Calculated properties

DFT-r2SCAN gives Nb4Te3 (space group R-3m) (remark: doubtful: it includes the strain energy of another functional's geometry) an energy of formation of 0.09 eV per atom.

DFT-PBEsol predicts that Sc₂YBN₄ (space group P3m1) (at 8 gigapascals) has a volume of 12.6 Å³ per atom.

PET-OMat-S (machine-learned potential) gives W4S3Se5 (space group Cm) (Cm order with 40% unlike pairs) (remark: doubtful: it includes the strain energy of another functional's geometry) an energy of formation of -0.64 eV per atom.

DFT-PBEsol gives Pb₂TiNbO₆ (space group P4/mmm) a density of states within about 0.2 eV of the Fermi level of 0.242 states/eV per atom and a spin polarisation near the Fermi level of 2.28 %.

DFT-PBEsol gives trigonal magnesium bismuthide a lowest optical phonon at the zone centre (negative if imaginary) of 53.14 cm⁻¹.

DFT-PBEsol gives EuHfO2S (space group P4/mmm) (on the lattice of EuTiO2S) (remark: doubtful) a density of states within about 0.2 eV of the Fermi level of 0.304 states/eV per atom and a spin polarisation near the Fermi level of 79.74 %.

DFT-PBEsol gives HfSi4C5 (space group I-4) an elastic constant C13 of 151.8 GPa, an elastic constant C33 of 316.5 GPa and an elastic constant C44 of 132.8 GPa.

rSCAN gives CaZn₃O₄ (space group Amm2) a hole mass (harmonic mean over directions) of 0.822 m_e.